crystal & space group & case & functional & remark & result \\
\hline
hydrogen interstitial near the interface between orthorhombic Hf$_{0.5}$Zr$_{0.5}$O$_{2}$(100) and amorphous SiO$_{2}$ & - & 4.0 Å into the orthorhombic Hf0.5Zr0.5O2 from interface 2, bonded to 1 O at charge +1, bonded to 2 Hf + 1 Zr at charge -1, Fermi level at the VBM of orthorhombic Hf0.5Zr0.5O2, against H2 molecules & r2SCAN & one site in one model; the H stays a proton, with its electrons on the stack's own atoms; not checked against measurements & E$_{form}$(q = 0) 2.24 eV \\
gaseous GaMe2(NH2) & - & name: amidodimethylgallium & ωB97M-V without VV10//ωB97X-D3(BJ) & not checked against measurements & mean static electronic polarizability ⟨α⟩ 9.61 Å^3 \\
bare Ru(0001) & - & RuO4 adsorbed on a full inhibitor layer of 2,2,6,6-tetramethyl-3,5-heptanedione (enol) (bound by Hthd → C11H19O2* + ½ H2; 1.9 per nm²), less one molecule per cell,, 1.57 nm² cell, gas at 10 Pa & transition-state theory on rev-vdW-DF2//r2SCAN+rVV10 & not checked against measurements; the adsorbed precursor has a lower state, perhaps behind a barrier; with estimated vibrations & log10(θ) at adsorption-desorption equilibrium for the intact molecule, 250 °C, reactions ignored 0.0 \\
electron-impact production of Cl⁺ from gaseous CdCl with neutral Cd and 2 free electrons in the final state & - & - & B2GP-PLYP-D3(BJ)//ωB97X-D3(BJ) & not checked against measurements & thermochemical threshold at 0 K 14.73 eV \\
Si(100)-(2×1) with H-Si-Si-H dimers versus OH-terminated amorphous SiO$_{2}$ (4.1 groups/nm²) & - & initial uptake of Mo(C6H6)2 with no inhibitor, precursor at 10 Pa & transition-state theory on rev-vdW-DF2//r2SCAN+rVV10 (no better than guessing on published processes) & this method missed its lab check on sticking probabilities; first steps on ideal surfaces, not a film's selectivity; one patch of a glass that a learned potential made; the limits are for a further step that takes 1 s or no time; the slab has a lower form; this approach missed its lab check on selectivity; uptake on H-terminated Si is rough; uptake on SiO2 may be too low & lower limit on log10 of the uptake rate on H-terminated Si normalized to that on SiO$_{2}$ at 150 °C -11.5; lower limit on log10 of the uptake rate on H-terminated Si normalized to that on SiO$_{2}$ at 250 °C -9.0; lower limit on log10 of the uptake rate on H-terminated Si normalized to that on SiO$_{2}$ at 350 °C -7.4; upper bound on log10 of the ratio of the uptake rate on H-terminated Si to that on SiO$_{2}$ at 150 °C -8.0; upper bound on log10 of the ratio of the uptake rate on H-terminated Si to that on SiO$_{2}$ at 250 °C -3.7; upper bound on log10 of the ratio of the uptake rate on H-terminated Si to that on SiO$_{2}$ at 350 °C -0.7 \\
bare silicon (001) surface with a 2×1 reconstruction & - & band of the Si-N stretch of NH2 bonded to Si (mixed with the motion of the slab's own bonds; one mode per cell) at the reacting site after the step NH3(g) → NH2* + H* (at the two atoms of one dimer (bare Si and bare Si)), 2.4 nm² cell & PBEsol & the product may have lower forms & mean length of the bonds involved in the stretch 1.728 Å \\
ZrBr4 & P2/c & - & r2SCAN+rVV10//rev-vdW-DF2 & not checked against measurements; has imaginary modes & harmonic-phonon reaction enthalpy for formation from solid Zr and Br$_{2}$ gas (298 K, 1 bar) -1.819 eV per atom \\
RhAl & Pm$\bar{3}$m, cubic & free-standing (110) slab, 2.95 nm thick,, 14 atomic layers & PBEsol + non-self-consistent spin-orbit coupling on rescaled r2SCAN geometries & - & g(E$_{F}$), electronic density of states per atom at the Fermi level 0.263 states/(eV atom) \\
F substituting for one Ni atom at a depth of 0.2 Å in Al/Ni-terminated NiAl(110) & - & F relaxes off the site & rev-vdW-DF2 & - & height h of F above the top atoms of the bare surface 1.12 Å; off-centre displacement of the fluorine atom 1.98 Å; F–Al nearest-neighbour distance 1.89 Å; Bader effective charge of F -0.95 e; maximum displacement of the host atoms 0.11 Å \\
amorphous HfSiO4 & - & one Kr atom, at one cell's bottleneck, in a ring of 3 Hf, 4 Si and 7 O atoms, centred 1.94 Å from the nearest atom of the undisturbed glass, closest contact Kr to O 2.53 Å, at the transition state & r2SCAN+rVV10 & a learned potential made the glass; bonds of the glass change & maximum guest harmonic frequency in the frozen-host approximation 220 cm^-1; 2nd highest guest harmonic frequency in the frozen-host approximation 110 cm^-1 \\
dried amorphous SiO$_{2}$ substrate with exposed, strained silicon sites and 1.4 × 10¹⁴ free OH groups per cm² & - & F atom (in C5HF6O2; bonded to C; one of 6 alike) of reacted hexafluoroacetylacetone (enol) (split into C5HF6O2 (on Si) and H (on O)), coverage 0.69 per nm² & HSE06 ΔSCF on r2SCAN+rVV10 geometries & not checked against measurements; one small patch, and a learned potential made the glass; the surface is metastable, as it has a lower form; other products may be lower & core-level shift (CLS) of F 1s with respect to F bound to C and 1.34 Å from its heavy neighbour in the free hexafluoroacetylacetone molecule -0.78 eV \\
the gas-phase reaction AlH2(nPr) → AlH + C3H8 & - & - & ωB97M(2)//PBE0-D3(BJ) & not checked against measurements & ΔrH(298 K) 101.4 kJ mol⁻¹ \\
wurtzite GaN alloyed with La at 16.7% of the cation sites & - & stress-free, one quasi-random Ga40La8N48 cell, single domain & HSE06 & not checked against measurements & C11 267 GPa; C12 123 GPa; C13 102 GPa; C33 288 GPa; C44 70 GPa \\
Cu(110) + 8.4 Br/nm² (adsorbed on the bare surface) & - & reaction Br(g) → Br(surface), 0.72 nm² cell & RPBE//r2SCAN+rVV10 & r2SCAN+rVV10 missed its lab check & mean energy change of the reaction on going from zero to this coverage -2.30 eV \\
Zr$_{2}$Cd & I4/mmm, tetragonal & r2SCAN structure & r2SCAN + SOC + Boltzmann transport with a constant mean free path & the same calculation in r2SCAN missed its lab check & Hall carrier density at 295 K from the absolute value of the average Hall coefficient 2.19 ×10²² cm⁻³; Hall mobility at 295 K divided by the mean free path in nm 2.19 cm²/Vs \\
aqueous conversion of [FeCl3(H2O)3] (distorted octahedral, sextet) to [FeCl3(H2O)2] (trigonal bipyramidal, sextet) & - & balanced by liquid water & r2SCAN-D4/SMD//B3LYP-D4 with no outer waters & not checked against measurements & standard free energy change ΔG° at 25 °C 6.2 kJ mol⁻¹ \\
TiN(100) (bare) versus OH-terminated a-SiO$_{2}$ at 4.1 per nm² & - & initial uptake of Mo(C6H6)2 after the inhibitor aniline (100 Pa; a layer with a one-molecule gap in each cell wherever it stays), precursor at 10 Pa & transition-state theory on r2SCAN+rVV10 (no better than guessing on published processes) & this method missed its lab check on sticking probabilities; first steps on ideal surfaces, not a film's selectivity; one patch of a glass that a learned potential made; the limits are for a further step that takes 1 s or no time; the slab has a lower form; this approach missed its lab check on selectivity; uptake on SiO2 may be too low; uptake on TiN(100) is rough & lower limit of log10 of the uptake rate on TiN(100) over that on SiO$_{2}$ at 150 °C -2.8; lower limit of log10 of the uptake rate on TiN(100) over that on SiO$_{2}$ at 250 °C -2.1; lower limit of log10 of the uptake rate on TiN(100) over that on SiO$_{2}$ at 350 °C -1.7; upper limit of log10 of the uptake rate on TiN(100) over that on SiO$_{2}$ at 150 °C 0.2; upper limit of log10 of the uptake rate on TiN(100) over that on SiO$_{2}$ at 250 °C 2.8; upper limit of log10 of the uptake rate on TiN(100) over that on SiO$_{2}$ at 350 °C 4.7 \\
clean Pt(111) surface & - & reaction HfCpCl3 → Hf(C5H5)Cl2* + Cl* (HfCpCl3 = trichloro(cyclopentadienyl)hafnium), 1.07 nm² cell, gas at 10 Pa & transition-state theory on r2SCAN+rVV10 & this method missed its lab check on sticking probabilities; its electronic state is in doubt; the product can fall back, so it assumes a further step that takes 1 s & log10 of the net rate per site in s⁻¹ at 150 °C, for this reaction in the absence of competing ones 2.2; log10 of the net rate per site in s⁻¹ at 250 °C, for this reaction in the absence of competing ones 1.9; log10 of the net rate per site in s⁻¹ at 350 °C, for this reaction in the absence of competing ones 1.7; log10 of the net rate per site in s⁻¹ at 450 °C, for this reaction in the absence of competing ones 0.2 \\
S impurity at the bcc Mo Σ9 (114)[1$\bar{1}$0] symmetric tilt GB & - & 1.19 solute atoms per nm² & RPBE & the same calculation in r2SCAN missed its lab check & lowest segregation energy E$_{seg}$,min with respect to the most stable solute site in bulk Mo (negative if bound) -2.55 eV \\
silicon-terminated (110) surface of B20 CoSi, flat and clean & - & cut with its top layer 0.58 Å above the next (Co/Si) layer, primitive surface cell & PBEsol + Boltzmann transport & the same calculation in r2SCAN missed its lab check on pure metals; leaves out conduction by topological surface states & degree of diffuse electron scattering, 1 - p (0 when purely specular) 0.151; thickness-normalized surface resistivity contribution, Δρ·t per surface, thick film, current-direction average 28.35 μΩ cm nm; Δρ·d per surface, thick-film limit, I ∥ [001] 33.24 μΩ cm nm; Δρ·d per surface, thick-film limit, I ∥ [1$\bar{1}$0] 23.51 μΩ cm nm; non-specularity 1 − p of electron scattering, unrelaxed geometry (0 if specular) 0.151; resistivity increase due to surface scattering times film thickness, per surface, for thick films with specularity set to zero 187.44 μΩ cm nm \\
amorphous In-Ga-Zn oxide (In:Ga:Zn = 2:1:1) & - & O atom (bonded to 1 In and 2 Ga; to 1 In, 2 Ga and 1 Zn without the defect; 2.22 Å from the defect) at an O vacancy holding two H (charge 0; as two H on metals; the missing O was bonded to 1 In, 1 Ga and 1 Zn; nearest metals Zn at 1.5 Å, Ga at 2.0 Å, In at 2.2 Å, Ga at 2.8 Å and Zn at 3.7 Å) & LAK on r2SCAN geometries & such values missed their lab check; a learned potential made the glass & ¹⁷O NMR quadrupolar coupling parameter C_Q 4.59 MHz \\
Ta3N5 & Cmcm & interstitial Cu & DD-RSH-CAM & a lower state may be missing; this method missed its lab check on levels & zero-phonon line energy E$_{ZPL}$ for capture of an electron by the defect with charge +2 1.22 eV; Franck–Condon relaxation energy on electron trapping by the +2 charge state 0.69 eV; mean energy of the phonons coupled to electron capture by a center of charge +2 59 meV; lower-bound Huang-Rhys factor for capture of an electron by the defect with charge +2 11.8; classical electron capture barrier for charge state +2 0.10 eV; PL band maximum ħω_max for radiative capture of a CBM electron in charge state +2 0.53 eV \\
wurtzite Al$_{0.75}$Sc$_{0.25}$N alloyed with In at 4.17% of the cation sites & - & stress-free, one quasi-random Al34Sc12In2N48 cell & r2SCAN & the same calculation in r2SCAN+rVV10 missed its lab check & high-frequency relative permittivity ε$_{∞}$ perpendicular to c 4.86; ε$_{∞}$,∥ 5.08 \\
the aqueous cleavage of the Si-O bond of SiF3-OSiH3 (a cluster model of SiO2) by HF with HCl & - & 3 further explicit waters, etchant at 1 mol/L, its parts already together, associative path & LC-ωPBE-D3(BJ)/SMD//B3LYP-D4 & this method missed its lab check & ΔG of the reactant complex vs. separated reactants (25 °C) 24.9 kJ mol⁻¹; activation free energy ΔG‡ from the isolated reactants to TS1 at 25 °C (H transfer with formation of the Si-F bond) 40.2 kJ mol⁻¹; Gibbs free energy of the first intermediate (adduct) relative to the separated reactants at 25 °C 28.4 kJ mol⁻¹; second-intermediate free energy referenced to the free reactants (adduct, 25 °C) 37.9 kJ mol⁻¹; Gibbs free energy of the third intermediate (adduct) relative to the separated reactants at 25 °C 17.2 kJ mol⁻¹; Gibbs energy ΔG of the fourth TS (silicon–oxygen bond cleavage and hydrogen transfer) relative to the separate reactants at 25 °C 44.6 kJ mol⁻¹ \\